DFT results

1. manganese substituted on the Cu sublattice at the symmetric (112)[1-10] tilt grain boundary in θ-CuAl2, solute coverage 1.21 atoms/nm²: r²SCAN (remark: may include another fault beside the boundary; a lower structure may exist) shortest Mn-Al distance 2.49 Å, shortest Mn-Cu distance 2.52 Å, expansion normal to the boundary, relative to the clean one 0.00 Å
2. Mn substituting for Ni at the Σ5 (310)[001] symmetric tilt grain boundary in CsCl-type NiAl, 3.86 solute atoms per nm²: r²SCAN shortest Mn-Al distance 2.66 Å, shortest Mn-Ni distance 2.76 Å, shortest Mn-Mn distance 2.86 Å, expansion normal to the boundary, relative to the clean one 0.17 Å, magnetic moment of the Mn solute 3.41 μB